First-principles data

r2SCAN+rVV10 run on substrate-free ZrO2 film with a thickness of 6 cation layers, cut parallel to the (001) plane of the polar Pca21 crystal, polar axis c, 1×2 cell, with 2 × (OH⁻ added on the positive face and H⁺ added on the negative face), doped with 1 Hf for Zr per 53 Å² cell, dopants in the middle layers (remark: not checked against measurements) finished: solution energy (taking up monoclinic HfO2 and giving off monoclinic ZrO2) = 0.008 eV per Hf